First-principles data

According to HSE, As1 In4 P2 Sb1 in I$\bar{4}$2m (remark: doubtful: it includes the strain energy of another functional's geometry) has a formation energy referenced to the I$\bar{4}$2m phases of In$_4$P$_3$Sb and In$_4$As$_3$Sb of 7.274 meV per atom.